Calculated properties

At the AM05 level, hexagonal CsLaTi₂Se₆ (cesium lanthanum titanium selenide) in P6̄m2 (lattice fixed to that of CsLaZr₂Se₆) shows a DOS within ~0.2 eV of EF of 0.329 states/eV per atom.